Crystal & System & Functional & Remark & Intrinsic activation energy of the surface step, from the adsorbed reactant [eV] \\
\hline
the reaction AlH(CH3)2* → Al(CH3)2* + H* on Al/Ir-terminated IrAl(110) precovered with 7.8 Cl per nm² & 1.02 nm² cell & r2SCAN+rVV10//rev-vdW-DF2 & the same calculation in rev-vdW-DF2 missed its lab check on clean surfaces' barriers; an adsorbed state may be short-lived; it may split as it lands; the saddle has no imaginary mode on a rigid slab; the layer rearranges into a higher form than its reference, and a lower one may exist; the saddle is mainly another motion than the bond's breaking; the top lies below the separated reactants or products & -0.18 \\